{"compound": "AuCu2SbS4", "space_group": "Fmm2", "method": "SOGGA11", "DOS near E_F (about ±0.4 eV) [states/eV per atom]": 0.272}
{"compound": "Ga₃Mg", "space_group": "Pm-3m", "system": "Pb atom occupying a Ga lattice site, substituted fraction x = 1/24", "method": "PBEsol", "remark": "doubtful", "DOS near E_F (about ±0.4 eV) [states/eV per atom]": 0.398}
{"compound": "Co₃U", "space_group": "R-3m", "system": "Nb atom occupying a U lattice site (20-fold site), dopant: Nb, 11.1%", "method": "HSE06", "DOS near E_F (about ±0.4 eV) [states/eV per atom]": 0.725}
{"compound": "CaAuZn3", "space_group": "C2/c", "method": "optB88-vdW", "DOS near E_F (about ±0.4 eV) [states/eV per atom]": 0.442}